Calculated properties

Calculations on Cr3Si4O12 in C2, monoclinic with r2SCAN+U+rVV10 (remark: the magnetic order is undecided) yield a net magnetic moment of 0.11 μB per atom.
With r2SCAN, we obtain for the (11-23) surface of Pm3Sc3Tl2C2 in R-3m a surface energy of 1.35 J/m².
With r2SCAN, we obtain for LaGa3O6 in C2/c, monoclinic a formation energy of -2.51 eV per atom.
Calculations on the (010) surface of Ta3BC2 in Cmcm with r2SCAN yield a work function of 3.13 eV.
With r2SCAN, we obtain for Ba2Cu2Se3 in Pbam, orthorhombic a density of 5.77 g/cm³, an energy above competing phases of 21 meV/atom and a cohesive energy of 4.19 eV/atom.
With r2SCAN, we obtain for Nb3Fe2Pd in Fd-3m, cubic a density of 8.72 g/cm³, an energy above competing phases of 234 meV/atom, a cohesive energy of 5.36 eV/atom and a states at Fermi level of 1.04 per eV per atom.
With r2SCAN, we obtain for CuIn2WO4 in P2/m a net magnetic moment of 0.00 μB per atom.
Calculations on CuBe4O5 in P4_2/mmc, tetragonal with r2SCAN+U yield a shear modulus of 101 GPa and a Young's modulus of 261 GPa.
Calculations on Si3B3P3H16 in I212121 with DD-r2SCANH yield a computed band gap of 8.86 eV.
Calculations on Bi8Ni12O37 in P23 with r2SCAN yield a density of 7.85 g/cm³, an energy above competing phases of 22 meV/atom, a cohesive energy of 4.15 eV/atom and a states at Fermi level of 0.41 per eV per atom.
With r2SCAN+rVV10, we obtain for ZrSn2O6 in Pbcn, orthorhombic a volume of 12.0 Å³ per atom.
Calculations on ScSn2SbS6 in P2_1/c, monoclinic with HSE06+D3 yield a computed least direct gap of 1.63 eV and a density of 4.45 g/cm³.